Simulation summary

compound & symmetry & system & functional & remark & result \\
\hline
trigonal LaPdTl & P31m, trigonal & - & DFT (PBEsol) & - & DOS within ~0.4 eV of E$_F$ 0.647 states/eV per atom \\
tetragonal Nb$_8$Mo & I4/mmm, tetragonal & (110) face, film 13.8 angstroms in thickness & r2SCAN+SOC & - & WF 4.6 eV \\
monoclinic CsK$_2$HSe$_2$O$_8$ & Cm, monoclinic & - & vdW-DF-cx & doubtful: the cells may differ in a second way, such as a distortion that only some of them made, so their differences needn't come from the stated change & calculated band gap 3.0 eV \\
monoclinic Cu$_2$Te & C2/m, monoclinic & neutral Cu vacancy (9-fold site), Te-rich case, periodic cell with 24 atoms & rVV10 & - & formation energy E$_f$ 0.2 eV \\
Ru2CoCuAl2 & P4/mmm & (110) surface, 6.1 Å film & HSE06 hybrid DFT & doubtful & net magnetic moment μ 0.6 μB/atom \\
tetragonal Hf$_4$VC$_5$ & I4/mmm, tetragonal & (001) face, film 11.2 angstroms in thickness & r2SCAN meta-GGA & - & DOS within ~0.2 eV of E$_F$ 0.253 states/eV per atom \\
tetragonal Ti$_4$TaAl$_5$ & P4/mmm, tetragonal & Ga-for-Al substitution (site 2 of 3), 1 out of 20 & r2SCAN+SOC & doubtful: it includes the strain energy of another functional's geometry & substitutional energy 0.0 eV \\
monoclinic Pb$_7$S$_5$SeTe & Cm, monoclinic & neutral S vacancy (site 2 of 5), 42-atom cell, μ$_i$ = μ$_i$(pure element) & r2SCAN meta-GGA & - & formation energy E$_f$ 2.4 eV \\
AgAlO2 & P63/mmc & Pd substituting for Al, 1 in 8 & r2SCAN+rVV10 & - & net μ$_{spin}$ per cell 1 μB; max. atomic spin moment m$_s$ 0.622 μB \\
hexagonal YIrBi & P$\bar{6}$2m, hexagonal & (10$\bar{1}$0) face, film 13.1 angstroms in thickness & r2SCAN+SOC & - & DOS within ~0.2 eV of E$_F$ 0.487 states/eV per atom \\
CdSiP$_2$ chalcopyrite & - & (110) face, film 10.0 angstroms in thickness & HISS+SOC & - & electron affinity (EA) 4.2 eV \\
trigonal PoSbBr & P3m1, trigonal & - & PET-MAD-S 1.6+D3(BJ) (machine-learned potential) & - & cell volume per atom 33 Å^3/atom \\